[rev-vdW-DF2//r2SCAN+rVV10] otherwise H-covered 4H-SiC(0001) with bilayer steps, reaction SiH3* → SiH2* + H* (decomposition of an adsorbed fragment; the group's H moves to a surface C atom that is two bonds from its site) at two neighbouring atoms of a step's edge (C-SiH3 and bare C), 2.62 nm² cell (remark: not checked against measurements): reaction energy = -0.78 eV
[r2SCAN+rVV10] β-Si3N4(0001) terminated with 6.0 NH2 and 6.0 NH groups per nm², reaction N-HfCl3* + N2H4 → N-HfCl2(NHNH2)* + HCl (co-reactant's ligand exchange; following N-H* + HfCl4 → N-HfCl3* + HCl; the grafted Hf is bonded to one N and three NH2 of the surface), 1.50 nm² surface cell: length of the new Hf-N bond in the product = 2.13 Å
[r²SCAN] reduced-density amorphous InGaZnO4 (ρ = 5.24 g cm⁻³), In atom (neighbours O at 2.05, 2.08, 2.11, 2.24 and 2.26 Å; nearest metal In at 2.99 Å; 4.43 Å from the defect) at an O vacancy holding one H (charge 0; as H on metal; the missing O was bonded to 2 In and 2 Zn; nearest metals In at 1.8 Å, In at 2.2 Å, Zn at 2.3 Å, Zn at 2.5 Å and Ga at 4.0 Å) (remark: a learned potential made the glass; this form is never the stable one in HSE06): net s spin on the atom (in its PAW sphere) = 0.002 electrons, net p spin on the atom (in its PAW sphere) = 0.002 electrons, net d spin on the atom (in its PAW sphere) = 0.001 electrons
[r2SCAN+rVV10//rev-vdW-DF2] an adlayer of NO on Co/Si-terminated CoSi(100), 1.17 nm² cell (remark: not checked against measurements; the surface itself rearranges; the slab's lower magnetic state isn't used): mean adsorption energy per adsorbate (negative if bound) (10.2 per nm²) = -1.75 eV
[PBEsol on HSE06 geometries] silicon-I, Al(i), charge +2, spin 1/2, about Td symmetry, nucleus: Si with 4 Si at 2.35 to 2.36 Å, 4.73 Å from the atom with the most spin, mean of 4 alike (remark: another electronic state than HSE06's; not a gapped ground state in this method): net spin on the atom (in its Voronoi cell) = 0.004 electrons
[GGA-PBEsol] Pca2₁ HfO2 with 6.25% Ce on the cation sites, (001) film, equibiaxial strain -2%, one SQS realization, cell contents Hf30Ce2O64 (remark: not checked against measurements): mean static permittivity (at fixed strain) = 22.0, static permittivity normal to the film (at fixed strain) = 23.1, mean optical permittivity = 5.33, static permittivity along the long axis a (at fixed strain) = 19.5, static permittivity along b (at fixed strain) = 23.4, static permittivity along the polar axis c (at fixed strain) = 23.1
[DD-PBE0 + transition-state theory with r2SCAN prefactors] an O vacancy in amorphous In-Ga oxide (In:Ga = 1:5), mean over samples (remark: a learned potential made the glass; not checked against measurements): log10 of the defect's diffusivity in cm²/s (charge +2, at 100 °C) = -22.6, log10 of the defect's diffusivity in cm²/s (charge +2, at 200 °C) = -18.1, log10 of the defect's diffusivity in cm²/s (charge +2, at 300 °C) = -15.2, log10 of the defect's diffusivity in cm²/s (charge +2, at 400 °C) = -13.2
[HSE06 on r2SCAN geometries] amorphous InGaZnO_x (In/Ga/Zn molar ratio 4/2/3), In atom (bonded to 5 O; 2.62 Å from the defect) at interstitial H (charge +1; as a hydroxyl; nearest metals Zn at 2.5 Å, In at 2.6 Å, Ga at 2.6 Å, In at 3.3 Å and Ga at 3.4 Å) (remark: such values missed their lab check, which had only other elements; a learned potential made the glass; includes a lasting rearrangement of the glass): quadrupole coupling C_Q of ¹¹⁵In = 223 MHz
[LAK on r2SCAN geometries] a-InZnO (In:Zn = 1:2), In atom (neighbours O at 2.04, 2.12, 2.16, 2.19 and 2.20 Å; nearest metal Zn at 3.03 Å; 3.57 Å from the defect) at an O vacancy holding two H (charge +1; as two H on metals; the missing O was bonded to 2 In and 2 Zn; nearest metals Zn at 1.9 Å, In at 2.1 Å, In at 2.3 Å, Zn at 3.0 Å and Zn at 3.4 Å) (remark: a learned potential made the glass; the isotropic part lacks core polarization; this form is never the stable one in HSE06): isotropic ¹¹⁵In hyperfine coupling = -41.9 MHz, principal ¹¹⁵In hyperfine value (smallest in size) = -41.4 MHz, principal ¹¹⁵In hyperfine value (middle in size) = -41.9 MHz, principal ¹¹⁵In hyperfine value (largest in size) = -42.3 MHz
[optB88-vdW//rev-vdW-DF2] breakdown of CH2NH2 already adsorbed on Al/Co-terminated CoAl(110) into CH2* and NH2* (remark: the same calculation in rev-vdW-DF2 missed its lab check): activation barrier from the adsorbed reactant = 0.69 eV
[harmonic transition-state theory on r2SCAN+rVV10//rev-vdW-DF2] CHCHCCHC* → CHCCCHC* + H* on C49 TiSi2(021) (Si-terminated, a < c < b setting) (remark: the same calculation in rev-vdW-DF2 missed its lab check on barriers; the saddle has no imaginary mode on a rigid slab): log10 of the forward rate constant in s⁻¹ (200 °C) = -6.0, log10 of the forward rate constant in s⁻¹ (300 °C) = -2.5, log10 of the forward rate constant in s⁻¹ (400 °C) = 0.0
[r²SCAN] alpha-alumina in R-3c, Nb(Al): Bader charge of the Nb atom (defect charge +2) = 2.92 e, Bader charge of the Nb atom (defect charge +1) = 2.50 e, Bader charge of the Nb atom (defect charge 0) = 2.02 e, Bader charge of the Nb atom (defect charge -1) = 1.48 e
[r2SCAN-D4//PBE0-D3(BJ)] the gas-phase reaction Co(CO)2(NO)(PMe3) → Co(CO)(NO)(PMe3) + CO (remark: this method missed its lab check; the functionals disagree widely; the program warned about an electronic state): bond dissociation enthalpy at 298 K = 212.9 kJ/mol
[PBE0-D3(BJ)//ωB97X-D3(BJ)] gaseous Ru(dmae)⁺, triplet, cation of: (2-dimethylaminoethoxo)ruthenium (remark: the singlet is spin-contaminated, so the true gap is probably about twice this): electronic energy of the singlet relative to the triplet = 0.33 eV
[RPBE ΔSCF on r2SCAN+rVV10 geometries] bare Ru(0001), C atom (in C12H13Ru; bonded to H and 2 C, and to 2 Ru of the surface; one of 2 alike) of reacted (benzene)(1,3-cyclohexadiene)ruthenium (split into C12H13Ru (on Ru) and H (on Ru)), coverage 0.99 per nm² (remark: its lab check passed, but had no case like this; other products may be lower): core-level C 1s binding energy (from the Fermi level, calibrated to one measured line) = 284.70 eV
[RPA+rSE@PBEsol//r2SCAN+rVV10] WF6 adsorbed on α-cristobalite SiO2(101) with 2.4 –OSi(CH3)3 and 2.4 –OH per nm², 0.61 intact molecules per nm² (remark: not checked against measurements; one of several forms of this termination): adsorption energy (negative if bound) = -0.38 eV